Calculated properties

## Ge2K2O5 (No. 146)
DFT (r2SCAN) results
calculated energy band gap: 3.98 eV